Computed values

[derived from AMSET without the carriers' screening of phonons (r²SCAN's bands fitted to HSE06's, with spin-orbit coupling), and from the phonons' Boltzmann equation (r²SCAN)] ordered CdSnSb0.5P1.5 (No. 5): maximum p-type thermoelectric figure of merit at 600 K (κ_L scaled from 300 K) = 0.35
[derived from AMSET without the carriers' screening of phonons (r²SCAN's bands fitted to HSE06's, with spin-orbit coupling), and from the phonons' Boltzmann equation (r²SCAN)] Al2Te3 (Cc): maximum p-type thermoelectric figure of merit at 600 K (κ_L scaled from 300 K) = 0.183
[derived from AMSET without the carriers' screening of phonons (r²SCAN's bands fitted to HSE06's, with spin-orbit coupling), and from the phonons' Boltzmann equation (r²SCAN)] CuAlSeS (No. 24): maximum p-type thermoelectric figure of merit at 600 K (κ_L scaled from 300 K) = 0.339
[derived from AMSET without the carriers' screening of phonons (r²SCAN's bands fitted to HSE06's, with spin-orbit coupling), and from the phonons' Boltzmann equation (r²SCAN)] chalcopyrite copper gallium telluride: maximum p-type thermoelectric figure of merit at 600 K (κ_L scaled from 300 K) = 0.273
[derived from AMSET without the carriers' screening of phonons (r²SCAN's bands fitted to HSE06's, with spin-orbit coupling), and from the phonons' Boltzmann equation (r²SCAN+rVV10)] zinc telluride (No. 216): maximum p-type thermoelectric figure of merit at 600 K (κ_L scaled from 300 K) = 0.099
[derived from AMSET without the carriers' screening of phonons (r²SCAN's bands fitted to HSE06's, with spin-orbit coupling), and from the phonons' Boltzmann equation (r²SCAN)] Ga2AlN3 (Imm2): maximum p-type thermoelectric figure of merit at 600 K (κ_L scaled from 300 K) = 0.0174
[derived from AMSET without the carriers' screening of phonons (r²SCAN's bands fitted to HSE06's, with spin-orbit coupling), and from the phonons' Boltzmann equation (r²SCAN+rVV10)] K2PdSe2 (potassium palladium selenide) (No. 71): maximum p-type thermoelectric figure of merit at 600 K (κ_L scaled from 300 K) = 0.317
[derived from AMSET without the carriers' screening of phonons (r²SCAN's bands fitted to HSE06's, with spin-orbit coupling), and from the phonons' Boltzmann equation (r²SCAN+rVV10)] SiSe (Cmc21): maximum p-type thermoelectric figure of merit at 600 K (κ_L scaled from 300 K) = 0.109
[derived from AMSET without the carriers' screening of phonons (r²SCAN's bands fitted to HSE06's, with spin-orbit coupling), and from the phonons' Boltzmann equation (r²SCAN+rVV10)] Ca3SnSe4 (P4/mmm): maximum p-type thermoelectric figure of merit at 600 K (κ_L scaled from 300 K) = 0.236
[derived from AMSET without the carriers' screening of phonons (r²SCAN's bands fitted to HSE06's, with spin-orbit coupling), and from the phonons' Boltzmann equation (r²SCAN+rVV10)] CuGaTeS (No. 9): maximum p-type thermoelectric figure of merit at 600 K (κ_L scaled from 300 K) = 0.23
[derived from AMSET without the carriers' screening of phonons (r²SCAN's bands fitted to HSE06's, with spin-orbit coupling), and from the phonons' Boltzmann equation (r²SCAN)] GaAlN2 (P3m1): maximum p-type thermoelectric figure of merit at 600 K (κ_L scaled from 300 K) = 0.0071
[derived from AMSET without the carriers' screening of phonons (r²SCAN's bands fitted to HSE06's, with spin-orbit coupling), and from the phonons' Boltzmann equation (r²SCAN+rVV10)] ordered CuIn0.5Al0.5Te2 (No. 82): maximum p-type thermoelectric figure of merit at 600 K (κ_L scaled from 300 K) = 0.311